V_Si + H near the SiO2/4H-SiC interface (polar faces), 0.7 Å deep in 4H-SiC, interface 1, Si-face (0001) 4H-SiC/SiO2 / HISS (remark: one site in one model; a metastable level in HSE06; the passivant doesn't stay bonded at the defect; the defect moves or rebonds away from this site; includes a wider rearrangement of the stack; its depth differs with its charge; a broken-symmetry spin state; the same calculation in HSE06 missed its lab check) / trap energy ET − EV for the +2/+1 transition, with EV of 4H-SiC: 1.28 eV